A Ga interstitial (Gaᵢ) in 3C-gallium monophosphide (net magnetization 1 μB (q = +2), 0 μB (q = +1), metastable geometry for q = +1) was studied in DD-r2SCAN, where its transition level ε(2+/+) measured from the VBM equals 0.65 eV and its transition level ε(2+/+) measured down from the CBM equals 1.70 eV.
Within DFT (r2SCAN), Li on Ga's site next to interstitial Be in wurtzite GaN in P63mc (net spin 1 μB at charge +1 and 0 μB at charge 0) (remark: it has rearranged away from the named sites; the same atoms are lower as another defect; one charge would lose its carrier to a band; depends on the cell's size; such values missed their lab check) is found to have an effective harmonic phonon energy of the q = +1 potential energy curve in the +1/0 configuration coordinate diagram of 19 meV, a relaxation energy in charge state 0, from the equilibrium geometry of charge state +1 of 0.26 eV, a dimensionless Huang–Rhys coupling constant S for the defect relaxing in charge state 0 from its charge +1 geometry of 5.0, an effective harmonic phonon energy of the q = 0 potential energy curve in the +1/0 configuration coordinate diagram of 35 meV and a luminescence band width at 0 K for capture of an electron by the defect with charge +1 of 0.34 eV.
A Zn atom (bonded to 4 O; 2.04 Å from the defect) at an O vacancy with one H 4.1 Å away (charge +1; as H on metal; the missing O was bonded to 2 Ga and 1 Zn; the metals nearest to the vacant site are Zn at 2.0 Å, Ga at 2.5 Å, Ga at 3.3 Å, In at 3.6 Å and In at 3.7 Å) in a-InGaZnO₄ (low density, 4.75 g/cc) was studied in HSE06 on r2SCAN geometries (remark: such values missed their lab check; a learned potential made the glass; includes a lasting rearrangement of the glass), where its ⁶⁷Zn quadrupolar coupling constant C_Q equals -33.4 MHz.
rutile TiO₂ with 1 Ti replaced by Sc and 1 interstitial lithium in a supercell of 16 formula units (most stable configuration found, cell and ions fully relaxed, P1 symmetry, ideal rutile axes (a ≤ b)) was studied in DFT (LDA) (remark: not checked against measurements; the rutile cell can't hold a distortion that may lower it; undoped rutile TiO2 comes out much too soft; includes local shifts around the defects), where its site-averaged Ti polar displacement δ_a equals 0.006 angstrom, its average polar displacement of Ti along b equals 0.010 angstrom, its mean polar off-centring of titanium along the c axis equals 0.010 angstrom and its point-charge polarization with formal ionic charges equals 2.1 μC/cm2.
Sc,H-codoped polar orthorhombic ZrO₂ (Pca2₁) with Sc on 6.25% of cation sites and H on 3.12% of anion sites (σ = 0, Zr₃₀Sc₂O₆₂H₂ SQS (one configuration), homogeneous P reversal through P4_2/nmc) was studied in DFT-PBEsol (remark: not checked against measurements), where its energy barrier to polarisation reversal, ΔE_b equals 39.3 meV per formula unit, its relative energy of the reversed state (initial state = 0, dopants not redistributed) equals 5.9 meV per formula unit and its c-axis spontaneous polarization, half the polarization change on switching equals 51.7 μC/cm2.
Cl at the coincidence boundary between Ru (0001) and WC-prototype TaN (0001) terminated by Ta (one solute atom per 1.01 nm², with TaN strained 2.2% and 2.2% to fit a 16:13 surface-cell match at 13.9° rotation) was studied in DFT (r2SCAN) (remark: not checked against measurements; an idealized interface, with no sites tried inside the TaN; the host has moments that may be an artifact; the conductor would break within itself first), where its solute segregation energy to the free Ru fracture surface relative to a substitutional site in bulk Ru (negative if bound) equals -6.40 eV.
Within DFT (r2SCAN), interstitially incorporated B in amorphous Ru₄₆W₂₈N₂₆ (largest interstitial voids as initial sites, relaxed, arithmetic mean over sites) (remark: a learned potential made the glass) is found to have a Bader effective charge of B at the easiest hop's saddle, positive for electron loss of 0.74 e, a volume enclosed by the zero-flux surfaces around B at the lowest-barrier hop's saddle point of 6.1 Å^3, a magnetic moment of B at the saddle point of the lowest-barrier hop of 0 μB and a nearest-neighbor distance of B at the saddle point of the lowest-barrier hop of 1.61 angstrom.
The Nb–vacancy complex (NbZr–VO) in baddeleyite (zirconium(IV) oxide) (charge -2, spin 1/2, on the O site with 4 Zr at a mean 2.21 Å, about C1 symmetry, nucleus: Zr with 7 O at 2.05 to 2.28 Å, 3.47 Å from the atom with the most spin) was studied in hybrid DFT (HSE06) (remark: hardly checked against measurements for such a metal; the isotropic part is numerically unsure by about 3 MHz; the isotropic part lacks core polarization), where its ⁹¹Zr isotropic hyperfine coupling constant equals -8.67 MHz.